DFT results

We ran PBEsol on Ce3ZrO8 [Pm-3m] (remark: doubtful: the cell and its end members may not have kept one structure) and found that its enthalpy of mixing ΔH_mix from the Fm-3m end members CeO2 and ZrO2 is 31.39 meV/atom.
When Ce1 O8 Zr3 [Pm-3m] is calculated with PBE (remark: doubtful: the cell and its end members may not have kept one structure), the enthalpy of mixing ΔH_mix from the Fm-3m end members CeO2 and ZrO2 is 33.47 meV/atom.